We ran AM05 on the NaCuBrI (11-20) surface (P3m1) (film thickness 8.7 Å) and found that its ionization energy is 4.43 eV. We ran HSE06 on the (11-20) surface of InAlPSb (R3m) (6.3 Å film) and found that its ionization energy is 5.36 eV. When the Ba2Ag2S2Se (001) surface (C2/m) (film thickness 5.9 Å) is calculated with HSE06, the ionization energy is 4.76 eV. When the GaAl4As2Sb3 (010) surface (Cm) (film thickness 4.2 Å) is calculated with LDA, the ionization energy is 5.34 eV.